Simulation summary

When an O atom (bonded to 1 In, 1 Ga and 1 Zn; 2.23 Å from the defect) at interstitial H (charge +1; as a hydroxyl; nearest metals Zn at 2.4 Å, Ga at 2.5 Å, In at 2.8 Å, In at 2.9 Å and Zn at 2.9 Å) in amorphous InGaZnO4 is calculated with HSE06 on r²SCAN geometries (remark: such values missed their lab check; a learned potential made the glass; includes a lasting rearrangement of the glass), the nuclear quadrupole coupling constant C_Q of ¹⁷O is 5.42 MHz.